With AM05, we obtain for the (11-20) surface of trigonal La6RhCo2 (space group P-31m) (film 13.9 angstroms in thickness) (remark: doubtful: it includes the strain energy of another functional's geometry) a specific surface energy of 1.04 J m-2.